Computed values

Crystal, Symmetry, Case, Functional, Result
(11-20)-oriented In2SrP2 surface, P6_3/mmc, t_film = 6.1 Å, GGA-PBEsol, mean nearest-neighbor separation 2.600 Å; z_max − z_min of the slab's atomic positions 4.269 Å; minimum interatomic distance 2.454 Å
PtHfSe3Te, Pm, "freestanding sheet, 1L", PBE+D3(BJ), mean nearest-neighbor separation 2.589 Å; thickness t measured between outermost atomic centres 3.766 Å; unit-cell parameter a 3.740 Å; lattice parameter b 12.32 Å